We ran r2SCAN shifted to the HSE06 gap on CaGdCuS3 (Cmcm, No. 63) and found that its refractive index extrapolated to infinite wavelength is 2.48, its optical dielectric constant is 6.17, its refractive index at 589 nm is 2.65, its optical birefringence (λ → ∞) is 0.081, its optical anisotropy Δn (589 nm) is 0.088 and its photon energy at which the direct absorption coefficient reaches 1 μm⁻¹ is 2.73 eV.

We ran r2SCAN+rVV10 on Pb2P2Se6 (P2_1/c, No. 14) and found that its energy above hull (E_hull) is 0.0 meV per atom, its cohesive energy of the solid is 3.37 eV per atom, its ρ is 6.06 g cm⁻³ and its ΔEf with SOC is -0.365 eV per atom. Experimentally, it has a density of 6.14 g/cm³.